Within G0W0 from r2SCAN, tetragonal Sr₂BeSi₂O₇ (P4̄2₁m, No. 113) is found to have an offset of the lowest direct bandgap above the fundamental bandgap in one-shot GW before excitonic corrections of 0.22 eV.